DFT results

compound  space group  functional  remark  excess enthalpy over a mechanical mixture of Fm-3m AgCl and Fm-3m AgI [meV per atom]
Ag4I3Cl  Pm-3m  PET-OMAD-S (machine-learned potential)  doubtful: the cell and its end members may not have kept one structure  16.15
Ag4ICl3  Pm-3m  DFT (LDA)  doubtful: the cell and its end members may not have kept one structure  25.34